Computed values

2H-MoTe2 (P63/mmc) with 6.25% of the Te atoms replaced by F (1.6×10²¹ cm⁻³), bulk layered host, neutral dopants in periodic supercell geometry, lattice held at undoped r2SCAN+rVV10 values, site sym. 3m, w/o SOC by TASK on r2SCAN+rVV10 geometries (remark: not checked against measurements; another form is close in energy, and other methods may prefer it) -> VBM energy of the doped crystal relative to the pristine VBM, after alignment at the host cores -0.102 eV, VBM spectral weight 83 %, F contribution to the valence band maximum 0.4 %, Ev(minority spin) − Ev(majority spin) 0.080 eV